Simulation summary

r²SCAN run on AlFe5Zr3 (space group P63/mcm, no. 193) finished: volumetric mass density = 7.07 g cm⁻³, decomposition energy (negative if stable) = 5 meV atom⁻¹, E_coh per atom = 5.16 eV/atom, density of states at the Fermi level = 0.43 per eV per atom
r²SCAN run on HfV2O7 (space group C2), (111) surface (remark: perhaps lowered by a distortion) finished: surface formation energy = 0.95 J/m^2
r²SCAN run on Ge3Te2O12 (space group P-6, no. 174) finished: depth of the in-gap state of the self-trapped hole = 2.64 eV, EST (hole) = 1.13 eV, depth of the self-trapped hole level on O = 2.64 eV
r²SCAN run on Bi11TlPd6 (space group Cm, no. 8) finished: volumetric mass density = 11.31 g cm⁻³, decomposition energy (negative if stable) = 24 meV atom⁻¹, E_coh per atom = 3.07 eV/atom, density of states at the Fermi level = 0.43 per eV per atom